Formula & System & Method & Remark & Result \\
\hline
Ru(10-10) with 1.1 F per nm² on its terrace & etch step *RuO + *F → RuOF(g) (the Ru is an adatom, and takes F from the terrace), 0.92 nm² cell & r²SCAN+rVV10 & not checked against measurements; r2SCAN+rVV10's magnetism here may be an artefact; the open-shell product is less sure; the product is barely a minimum & product desorption energy 5.62 eV \\
hydroxylated monoclinic HfO$_{2}$($\bar{1}$11) with 2.3 singly coordinated (terminal) OH, 2.3 bridging OH and 2.3 H$_{2}$O per nm² & reaction O-H* + ZrCp(NMe2)3 → O-Zr(C5H5)(NMe2)2* + HNMe2 (first ligand exchange), surface cell area 1.31 nm² & HSE06-D3(BJ)//r²SCAN+rVV10 & not checked against measurements; includes a rearrangement after desorption & desorption energy of the gaseous product -0.42 eV \\
Si(111) terminated with one F per outermost Si atom & etch step (*Si)SiF3 + Cl(g) → *Si• + SiClF3(g) (Cl• breaking the last Si-Si back bond; once the site has reacted with 2 F2), surface unit cell of 1.15 nm² & RPBE//r²SCAN+rVV10 & not checked against measurements; an adsorbed atom starts beneath the surface; its electronic state is in doubt & product desorption energy -0.28 eV \\
clean anatase TiO$_{2}$(101) surface & etch step *OH + *OH → *O + H2O(g) (H2O forming from OH and a neighbouring OH; once the site has reacted with 2 HBr), 1.16 nm² supercell & r²SCAN+rVV10 & not checked against measurements; includes a rearrangement after desorption & desorption energy of the gas-phase product 0.82 eV \\
bare Co(0001) & reaction F* + SiF3* → SiF4 (ligand's removal by a reducing agent's fragment; following SiF4 → SiF3* + F*; the grafted Si is bonded to one Co of the surface), 0.84 nm² cell & r²SCAN+rVV10 & not checked against measurements; includes a rearrangement after desorption & desorption energy of the gaseous product -0.34 eV \\
(101) α-cristobalite SiO$_{2}$ bearing 4.9 CH$_{3}$ groups bonded to Si per nm² & etch step (*O)3Si(CH3) + HF(g) + NH3(g) → (*O)2SiF(CH3) + *OH + NH3(g) (HF breaking the Si-O back bond, with NH3 as the proton's relay), 1.63 nm² supercell & HSE06-D3(BJ)//r²SCAN+rVV10 & not checked against measurements; a better way to the gas may need less & desorption energy of the gas-phase product 0.18 eV \\